Calculated properties

Q: What does DFT-PBEsol give for ordered Ga$_{0.2}$Al$_{0.8}$N in Immm?
A: The hole effective mass (harmonic mean over directions) is 0.670 m_0.

Q: What does AM05 give for a Te atom occupying a P lattice site in a sheet of RhPCl$_2$ (1 in 9) (remark: doubtful)?
A: The valence band maximum below the vacuum level is 5.50 eV.